Simulation summary

ScNi2Cd (Fm-3m), on the lattice of ScPd2Cd by TM → net magnetic moment 0.00 μB/atom
MnNi5Ga4 (P4/mmm) by AM05 → net magnetic moment 0.42 μB/atom
FeNiCu2 (I-4m2) by TASK → net magnetic moment 1.00 μB/atom
ScNiGe (Pnma) by PBE → net magnetic moment 0.00 μB/atom
GdAgOS (P4/nmm), on the lattice of GdAgOSe by HSE06 → net magnetic moment 1.75 μB/atom
Sr3MgFe2O9 (P-3m1), -4.5% biaxial strain in the (0001) plane by DD-RSH-CAM → net magnetic moment 0.00 μB/atom
Ti3Cu4 (I4/mmm), -1.6% uniaxial strain along [001] by PBEsol → net magnetic moment 0.05 μB/atom
Ti2I5Br (Cm) by r²SCAN → net magnetic moment 0.25 μB/atom
Sr2Fe2O5 (Pbcm), +1.6% uniaxial strain along [010], other dimensions held by r2SCAN+rVV10 → net magnetic moment 1.06 μB/atom
CoMn (P-3m1) by HSE06 → net magnetic moment 2.81 μB/atom
NbMo2Se4Te2 (P-6m2) by r2SCAN+D3(BJ) (remark: doubtful) → net magnetic moment 0.10 μB/atom
Gd4BiSbC4 (P4/mmm) by HISS → net magnetic moment 2.80 μB/atom
La2NiPtO6 (C2/m), spins up-up-down by r²SCAN → net magnetic moment 0.07 μB/atom
Y4FeZn3 (P4/mmm) by PBEsol+SOC → net magnetic moment 0.12 μB/atom
CrSnS2 (R-3m), spins up-up-down by HSE06 → net magnetic moment 0.25 μB/atom
TiCoNi (I4mm), at 7.5 GPa by MS-B86bl → net magnetic moment 0.34 μB/atom
Hf3Ru2Fe (P4/mmm), at 12 GPa by PBEsol → net magnetic moment 0.03 μB/atom
Zn2V3MnO8 (R-3m) by BEEF-vdW → net magnetic moment 0.71 μB/atom
Fe6CoGe (P4/mmm) by v2-sregTM → net magnetic moment 1.96 μB/atom
LiFeSn2O6 (R3), spins parallel by PBEsol → net magnetic moment 0.50 μB/atom
Co4NiAl3 (P4mm) by r2SCAN+SOC → net magnetic moment 0.67 μB/atom
La2Co17 (R-3m) by HSE12s → net magnetic moment 1.65 μB/atom
Fe3Ru4Si (I4/mmm) by r²SCAN → net magnetic moment 0.00 μB/atom
NdCuGa3 (I4mm) by LDA+U → net magnetic moment 0.61 μB/atom
FeAu (Pm-3m) by r²SCAN (remark: not the ground state) → net magnetic moment 1.61 μB/atom
VZrPt2S8 (P3m1) by rev-vdW-DF2 → net magnetic moment 0.09 μB/atom
Ti2Ag (Cmmm) by mTASK → net magnetic moment 1.35 μB/atom
Ni4Pt4Cu (I4/mmm), +3% biaxial strain in the (110) plane by r²SCAN → net magnetic moment 0.53 μB/atom
TiMnO3 (R3c) by LDA (remark: not the ground state) → net magnetic moment 1.00 μB/atom
Fe2PtCoNi4 (P4/mmm) by r²SCAN → net magnetic moment 1.41 μB/atom
PuGa3 (Pm-3m) by LDA → net magnetic moment 0.00 μB/atom
Ru5CoNi2 (I4/mmm) by r2SCAN+SOC → net magnetic moment 0.29 μB/atom